With r2SCAN+U, we obtain for the vanadium molybdenum oxide V2Mo3O12 (space group C2/c, #15) a calculated E_g (direct) of 1.21 eV.
With r²SCAN, we obtain for HfNTe (space group P4/nmm, #129) an atomic volume of 22.4 Å^3/atom.
With SCAN, we obtain for Ac2MgGeO6 (space group R-3, #148) a calculated E_g (direct) of 5.02 eV.
Calculations on Li2HoYTe4 (space group P-3m1) with r2SCAN+rVV10 (remark: 4f moments left out) yield a net spin moment of 0.00 μ_B/atom.
With r2SCAN+U, we obtain for the nickel iron oxide Ni13FeO14 (space group P-1, #2) a max. atomic moment of 3.40 Bohr magnetons, a saturation magnetisation μ_0M_s of 0.00 T and an energy gain of the FM state over the most stable alternative spin configuration of -105 meV per magnetic atom.
With r2SCAN+rVV10, we obtain for the magnesium cadmium telluride Mg19Cd5Te23 (space group Amm2, #38) a crystal density of 4.25 g/cm^3, an E_compound − E_competing phases of 40 meV/atom and an atomization energy per atom of 2.98 eV/atom.
With r²SCAN, we obtain for a (10-10)-oriented surface of Mn-Pd compound MnPd3 (space group P63/mmc, #194) a surface energy γ of 1.52 J/m^2.
With r²SCAN, we obtain for TaWFeCoGeSi (space group Pmm2, #25) a shear modulus G of 124 GPa and a Young's modulus E of 314 GPa.